Computed values

RPBE-D3//r²SCAN+rVV10 gives benzene adsorbed on fluorinated monoclinic HfO2(-111), with 18.3 F per nm² (molecular adsorption, coverage 0.76 nm⁻²) (remark: not checked against measurements; the surface is metastable, as it has a lower form) an adsorption energy, defined as E(adsorbate/surface) − E(surface) − E(free adsorbate) of -0.47 eV. HSE06 + Boltzmann transport with a constant mean free path predicts that Rh$_{4}$Pb$_{5}$ (space group #69) (r2SCAN-relaxed structure, a < b < c) (remark: the same calculation in r2SCAN missed its lab check) has an apparent carrier concentration from the magnitude of the mean Hall coefficient at 295 K of 2.00 ×10²² cm⁻³ and a Hall mobility per nanometre of carrier mean free path (T = 295 K) of 1.14 cm2/V·s. r²SCAN on r²SCAN+rVV10 geometries gives a C atom (bonded to 3 H and C; C-C 1.53 Å; one of 3 alike) of gaseous (tert-butylimido)tris(ethylmethylamido)tantalum (Ta(NtBu)(NEtMe)3) (isolated-molecule calculation) a ground-state q$_{Bader}$(C) of -0.04 e and a C Bader charge (core-hole state, incl. hole charge) of -1.05 e. PBE0-D3(BJ) gives the gas-phase reaction MoOCl → MoO + Cl a 298 K enthalpy of reaction of 459.5 kJ/mol and a Δ$_{r}$S(298 K, 1 bar) of 106 J/(mol K). HSE06 on r²SCAN+rVV10 geometries predicts that B-doped brookite TiO$_{2}$ (2 B on Ti sites and 1 oxygen vacancy per 8 f.u.) (most favorable arrangement found, no external stress) (remark: the same calculation in r2SCAN+rVV10 missed its lab check; the rutile cell is probably only metastable; the brookite cell is partly reconstructed; these methods wrongly put other TiO2 phases below rutile; the brookite cell's phonons weren't tested) has an energy with the rutile phase taken as zero of -76.9 meV per formula unit. ωB97M-V//ωB97X-D3(BJ) gives IrOCl$_{4}$⁻(g) → IrOCl$_{3}$(g) + Cl⁻(g) (remark: not checked against measurements) a dissociation energy D_0 of 2.50 eV. r²SCAN-D4/SMD//B3LYP-D4 predicts that the breaking of the Si-O bond in a cluster model of SiO$_{2}$, Si(OSiH$_{3}$)(OH)$_{2}$-OSiH$_{3}$, on reaction with H$_{2}$SO$_{4}$ in the aqueous phase (1 M pre-complexed etchant, +3 explicit H2O, associative route) (remark: this method missed its lab check) has a Δ‡G at 25 °C (greatest increase from the reactants or any preceding local minimum) of 70.3 kJ/mol and a log10 k (Eyring, per bond, k in s⁻¹, 25 °C, 1 M preassociated etchant) of 0.5. r2SCAN meta-GGA gives a Zn atom (bonded to 3 O; to 4 O without the defect; 2.44 Å from the defect) at an O vacancy (charge +2; the missing O was bonded to 1 In, 1 Ga and 2 Zn; nearest metals In at 2.2 Å, Ga at 2.4 Å, Zn at 2.4 Å, Zn at 2.5 Å and In at 3.6 Å) in a-InGaZnO$_{4}$ (cooling rate 270 K/ps) (remark: not checked against measurements; a learned potential made the glass; without the cell's charged background, about 0.2 eV higher per unit of positive charge; with the core hole its sign may differ) an initial-state Zn 1s core-level binding energy shift relative to the Zn average in the defect-free film of 0.60 eV and an initial-state ΔBE(Zn 1s) vs. the same atom without the defect of 0.27 eV.